Computed values

r2SCAN+rVV10 predicts that an isolated slab with 5 metal-atom layers built from bulk P21/c ZrO<sub>2</sub> in the (111) orientation (pristine surfaces, 2D lattice optimized, areas of the initial as-cut cell) (remark: not checked against measurements) has an effective coordination number in cation layer 1 (counted from the surface, mean of both faces) of 5.6, an effective coordination number in cation layer 2 (counted from the surface, mean of both faces) of 6.6 and an effective coordination number in cation layer 3 (counted from the surface, mean of both faces) of 6.7.